| Crystal | System | Theory | Remark | Result |
|---|---|---|---|---|
| the reaction cyclo[CH(SiCl)CHCHCHCH]* → (Cp)* + SiCl* on Si-terminated CoSi2(111) | - | RPBE//rev-vdW-DF2 | not checked against measurements | reaction energy (each species adsorbed separately) -0.24 eV |
| Me-amd loss from adsorbed Al(Me-amd)Cl2, giving AlCl2* + Me-amd*, on Al/Ni-terminated NiAl(110) | Me-amd: N,N'-dimethylacetamidinate | RPBE//rev-vdW-DF2 | this method puts whole depositions too far uphill | reaction energy (each species adsorbed separately) 0.18 eV |
| non-crystalline SiO<sub>2</sub> with 4.1 surface OH groups per square nanometer | reaction OH* + ethanedithiol → C2H5S2* + H2O (ethanedithiol = 1,2-ethanedithiol), 1.45 nm² cell | optB88-vdW//r²SCAN+rVV10 | not checked against measurements; one patch of a glass that a learned potential made; the slab has a lower form | reaction energy (from the separated reactants to the adsorbed products) -0.34 eV; reaction energy (from the separated reactants to the separated products) 0.34 eV; reaction energy (from the separated reactants to the separated products, with the surface annealed) 0.15 eV; desorption energy of the gaseous product 0.68 eV |
| glassy Zn<sub>2</sub>SiO<sub>4</sub> | reaction Si-O + H2O → Si-OH + H-O of one molecule with one Si-O bond, mean over 3 typical bonds | rev-vdW-DF2 on r²SCAN+rVV10 geometries | the same calculation in r2SCAN+rVV10 missed its lab check on reaction energies; a learned potential made the glass; the search is unsure in glasses with a metal; at some sites the attacked bond doesn't fully break; at some sites it includes a lasting rearrangement of the glass | reaction energy (from the free gas and the empty glass, negative if favourable) 0.64 eV |